First-principles data

Calculations on lanthanum nickel dicarbide (space group #38) (crystal structure from r²SCAN, cell edges a, b, c in order of increasing length) with r2SCAN with spin–orbit coupling + Boltzmann transport with a constant relaxation time (remark: the same calculation in r2SCAN missed its lab check on Hall coefficients for a constant mean free path; a component's sign depends on the scattering that is assumed; so anisotropic that a polycrystal's value can lie far from the mean) yield a normal Hall coefficient at 295 K (low field along a, negative for n-type conduction) of 5.08 ×10⁻¹⁰ m³/C, an ordinary Hall coefficient R0 at 295 K in a weak field parallel to b (negative for electron-like carriers) of -0.258 ×10⁻¹⁰ m³/C, a RH (ordinary, B → 0, B ∥ c, T = 295 K, negative if electron-like) of -0.725 ×10⁻¹⁰ m³/C and a direction-averaged ordinary low-field Hall coefficient RH at 295 K (negative for electrons) of 1.36 ×10⁻¹⁰ m³/C.

With r2SCAN-D4//PBE0-D3(BJ), we obtain for the gas-phase reaction AlF2I → AlF2 + I (remark: not checked against measurements) a reaction enthalpy at 298 K of 326.5 kJ mol⁻¹.